Simulation summary

Within transition-state theory on rev-vdW-DF2//r2SCAN+rVV10, the reaction O-H* + Ru(dmbd)(CO)3 → O-Ru(CO)3(dmbd·H)* (Ru(dmbd)(CO)3 = tricarbonyl(2,3-dimethylbutadiene)ruthenium) at a full inhibitor layer of (dimethylamino)trimethylsilane (bound by SiMe3(NMe2) + H* → SiC3H9* + C2H7N; 0.7 per nm²) on SiOCH model surface of methylated a-SiO₂ (2.8 Si-CH₃/nm², 1.4 OH/nm²) (1.45 nm² cell, gas at 10 Pa) (remark: not checked against measurements; an unconfirmed saddle; one patch of a glass that a learned potential made; the slab may have a lower form; with estimated vibrations) is found to have a log10 of the rate constant of the reaction from the adsorbed state in s⁻¹ (250 °C) of -4.5.